KBi7Cu7RuO8Se8 in Pm by r2SCAN meta-GGA -> volume 18.1 Å³ per atom
cesium hafnium molybdenum oxide Cs8HfMo6O24 in C2/m by r2SCAN meta-GGA -> volume 20.5 Å³ per atom